a parallel bilayer of CdI2-type ZnBr2 on GaSe in AbbA AbC stacking (sites lettered from the bottom, anions in capitals, strained to a common lattice) was studied in r2SCAN+rVV10 (remark: not checked against measurements), where its energy difference from the AbbA BcA-stacked bilayer equals 58.51 meV per unit cell, its spacing of the atomic planes bounding the van der Waals gap equals 3.914 Å and its change in electrostatic potential from the bottom vacuum to the top vacuum equals 24.7 mV.

a parallel bilayer of MgBr2 on GaSe in AbbA CaB stacking (sites lettered from the bottom, anions in capitals, strained to a common lattice) was studied in optB86b-vdW (remark: not checked against measurements; sensitive to the choice of valence shells), where its energy difference from the AbbA BcA-stacked bilayer equals 0.44 meV per unit cell and its spacing of the atomic planes bounding the van der Waals gap equals 3.268 Å.

a bilayer of SnSSe (Se-Sn-S from the bottom) on GaSe in AbbA AbC stacking (sites lettered from the bottom, anions in capitals, strained to a common lattice) was studied in HSE06-D3(BJ) on r2SCAN+rVV10 geometries (remark: not checked against measurements; sensitive to the layer spacing, which this method didn't relax), where its energy difference from the AbbA BcA-stacked bilayer equals 109.51 meV per unit cell.